Computed values

TaF5 adsorbed on α-quartz SiO2(0001) with 9.7 geminal silanols per nm² (coverage 0.70 per nm², intact) was studied in ωB97M-V//r²SCAN+rVV10 (remark: the same calculation in r2SCAN+rVV10 missed its lab check; counts from the monomer, though the vapour can be largely dimers), where its E_ads (negative for stable adsorption) equals -1.24 eV.